Calculated properties

Ba4NiOs2O12 in #166 was studied in r2SCAN+U, where its cell volume per atom equals 14 Å³ per atom. YGe in #62 was studied in r²SCAN, where its absorptive part of the interband relative permittivity at 3 eV equals 17 and its absorptive part of the interband relative permittivity at 5 eV equals 12. TbOCl in P4/nmm was studied in r²SCAN, where its Tb 5d electron count per atom (filled states) equals 1.2, its VBM-referenced center of mass of the occupied Tb 5d partial DOS equals -2.24 eV, its O 2p electron count per atom (filled states) equals 4.9, its VBM-referenced center of mass of the occupied O 2p partial DOS equals -1.45 eV, its Cl 3p electron count per atom (filled states) equals 5.5 and its VBM-referenced center of mass of the occupied Cl 3p partial DOS equals -2.01 eV. MnFe2Ga3 in #65 was studied in r²SCAN, where its modulus of rigidity (G) equals 66.0 GPa, its Young modulus equals 169 GPa, its ν equals 0.28, its mass density equals 7.86 g/cm^3, its bulk modulus equals 127 GPa and its elastic anisotropy index Aᵁ equals 1.1.